DFT results

As1 Ga1 In3 P3 (P3m1) / DFT (PBEsol) / V/N: 24.7 Å³ per atom
Ga1 In1 Li2 Se2 Te2 (C2) / DFT (r2SCAN) / V/N: 28.0 Å³ per atom
TiNb15 (Pm-3m), +0.8% biaxial strain in the (110) plane / PET-OMAD-S (machine-learned potential) / V/N: 17.5 Å³ per atom
Hg1 Te6 Zn5 (P3m1) / SevenNet-l3i5 (machine-learned potential) / V/N: 30.7 Å³ per atom